Fm-3m NaCl(110) on I4/mmm Bi2O2Se(103) / r2SCAN+rVV10 with HSE06 band edges / valence band lineup (film measured from the substrate) -2.82 eV / conduction band lineup (film measured from the substrate) 2.92 eV
Pnma GdScO3(100) on Pnma YScO3(100) / r2SCAN+rVV10 with HSE06 band edges (remark: 4f levels left out) / valence band lineup (film measured from the substrate) 0.0289 eV / conduction band lineup (film measured from the substrate) 0.00853 eV
P-4m2 InGaAs2(100) [zincblende (110)] on a Pmc21 ScAlN2(010) [wurtzite (10-10)] substrate / r2SCAN+rVV10 with HSE06 band edges / valence band lineup (film measured from the substrate) 1.77 eV / conduction band lineup (film measured from the substrate) -1.88 eV
P63mc AlN(10-10) on Cmcm InVO4(011) / r2SCAN+rVV10 with HSE06 band edges / valence band lineup (film measured from the substrate) 0.305 eV / conduction band lineup (film measured from the substrate) 1.30 eV
Fm-3m CaS(100) on a Pnma Ca2Si(001) substrate / r2SCAN+rVV10 with HSE06 band edges / valence band lineup (film measured from the substrate) -2.91 eV / conduction band lineup (film measured from the substrate) -0.189 eV
P63mc ZnO(10-10) on a C2/c BiVO4(11-1) substrate / r2SCAN+rVV10 with HSE06 band edges / valence band lineup (film measured from the substrate) -0.0818 eV / conduction band lineup (film measured from the substrate) -0.699 eV
P63/m Si3N4(10-10) on a Pnma Sb2S3(100) substrate / r2SCAN+rVV10 with HSE06 band edges / valence band lineup (film measured from the substrate) -0.344 eV / conduction band lineup (film measured from the substrate) 3.66 eV
P63mc PbI2(0001) [4H polytype] on a P63mc CdS(10-10) substrate / r2SCAN+rVV10 with HSE06 band edges / valence band lineup (film measured from the substrate) 0.0782 eV / conduction band lineup (film measured from the substrate) 0.0856 eV
Pca21 ZrO2(100) on R-3m Sb2Te3(0001) / r2SCAN+rVV10 with HSE06 band edges / valence band lineup (film measured from the substrate) -3.05 eV / conduction band lineup (film measured from the substrate) 2.24 eV
Pm-3m KMgF3(100) on a P-3m1 MgAl2C2(0001) substrate / r2SCAN+rVV10 with HSE06 band edges / valence band lineup (film measured from the substrate) -6.44 eV / conduction band lineup (film measured from the substrate) 0.834 eV
Pnma SrZrO3(001) on F-43m CdTe(110) / r2SCAN+rVV10 with HSE06 band edges / valence band lineup (film measured from the substrate) -2.44 eV / conduction band lineup (film measured from the substrate) 1.57 eV
F-43m CdSe(110) on an I-42d AgAlTe2(101) substrate, fit 2 / r2SCAN+rVV10 with HSE06 band edges / valence band lineup (film measured from the substrate) -0.688 eV / conduction band lineup (film measured from the substrate) -1.26 eV
Fm-3m NaI(110) on a Pmn21 Cu3PSe4(010) substrate, fit 2 / r2SCAN+rVV10 with HSE06 band edges / valence band lineup (film measured from the substrate) -1.59 eV / conduction band lineup (film measured from the substrate) 1.81 eV
Fm-3m K2O(110) on an Immm RbO(011) substrate / r2SCAN+rVV10 with HSE06 band edges / valence band lineup (film measured from the substrate) -0.00870 eV / conduction band lineup (film measured from the substrate) -0.292 eV
Fm-3m NaI(110) on an I-42d AgGaTe2(101) substrate / r2SCAN+rVV10 with HSE06 band edges / valence band lineup (film measured from the substrate) -1.54 eV / conduction band lineup (film measured from the substrate) 1.87 eV
Fm-3m CdO(100) on Fd-3m MgSc2S4(100) / r2SCAN+rVV10 with HSE06 band edges / valence band lineup (film measured from the substrate) -0.0235 eV / conduction band lineup (film measured from the substrate) -1.75 eV
P-3m1 HfSe2(0001) on an Ama2 Sr2SnS4(010) substrate / r2SCAN+rVV10 with HSE06 band edges / valence band lineup (film measured from the substrate) -0.151 eV / conduction band lineup (film measured from the substrate) -2.74 eV
Fm-3m CaF2(111) on C2/c PrNbO4(110), fit 2 / r2SCAN+rVV10 with HSE06 band edges (remark: 4f levels left out) / valence band lineup (film measured from the substrate) -3.13 eV / conduction band lineup (film measured from the substrate) 1.13 eV
R-3m CdCl2(0001) on a Fm-3m ThO2(111) substrate / r2SCAN+rVV10 with HSE06 band edges / valence band lineup (film measured from the substrate) -2.18 eV / conduction band lineup (film measured from the substrate) -3.35 eV
I-42d SiO2(100) on a P-4m2 InGaP2(100) [zincblende (110)] substrate / r2SCAN+rVV10 with HSE06 band edges / valence band lineup (film measured from the substrate) -3.85 eV / conduction band lineup (film measured from the substrate) 2.20 eV
F-43m AlSb(110) on a Fm-3m Mg2Ge(110) substrate / r2SCAN+rVV10 with HSE06 band edges / valence band lineup (film measured from the substrate) -0.469 eV / conduction band lineup (film measured from the substrate) 0.664 eV
Fm-3m Li2S(110) on F-43m AlP(110) / r2SCAN+rVV10 with HSE06 band edges / valence band lineup (film measured from the substrate) -1.42 eV / conduction band lineup (film measured from the substrate) 0.640 eV
P42/mmc PtS(101) on a P212121 ZnO2H2(001) substrate / r2SCAN+rVV10 with HSE06 band edges / valence band lineup (film measured from the substrate) 2.05 eV / conduction band lineup (film measured from the substrate) -1.30 eV
I-42d AgGaSe2(103) on an I-42d AgGaS2(103) substrate / r2SCAN+rVV10 with HSE06 band edges / valence band lineup (film measured from the substrate) 0.490 eV / conduction band lineup (film measured from the substrate) -0.392 eV
P42/mnm TiO2(100) on a Fm-3m PbTe(100) substrate / r2SCAN+rVV10 with HSE06 band edges / valence band lineup (film measured from the substrate) -3.14 eV / conduction band lineup (film measured from the substrate) -0.152 eV
P-3m1 MgCl2(0001) on a P-3m1 Er2O2Se(0001) substrate / r2SCAN+rVV10 with HSE06 band edges (remark: 4f levels left out) / valence band lineup (film measured from the substrate) -4.70 eV / conduction band lineup (film measured from the substrate) -0.676 eV
Pnma YScO3(001) on an Amm2 BaTiO3(010) substrate / r2SCAN+rVV10 with HSE06 band edges / valence band lineup (film measured from the substrate) 0.517 eV / conduction band lineup (film measured from the substrate) 3.30 eV
Fm-3m Li3Sb(111) on a Fm-3m Mg2Ge(111) substrate / r2SCAN+rVV10 with HSE06 band edges / valence band lineup (film measured from the substrate) -0.0463 eV / conduction band lineup (film measured from the substrate) 0.561 eV
Fm-3m CaS(100) on a Fd-3m Si(100) substrate, fit 3 / r2SCAN+rVV10 with HSE06 band edges / valence band lineup (film measured from the substrate) -2.08 eV / conduction band lineup (film measured from the substrate) 0.199 eV
R-3 La4Ti3O12(0001) on P63/mmc MoTe2(0001) / r2SCAN+rVV10 with HSE06 band edges / valence band lineup (film measured from the substrate) -1.03 eV / conduction band lineup (film measured from the substrate) 2.25 eV
Imma Zn2SnO4(010) [spinel (110)] on an I-42d SiO2(100) substrate / r2SCAN+rVV10 with HSE06 band edges / valence band lineup (film measured from the substrate) 1.17 eV / conduction band lineup (film measured from the substrate) -3.84 eV
P-3m1 MgCl2(0001) on a Cmcm InI(001) substrate / r2SCAN+rVV10 with HSE06 band edges / valence band lineup (film measured from the substrate) -4.12 eV / conduction band lineup (film measured from the substrate) 1.46 eV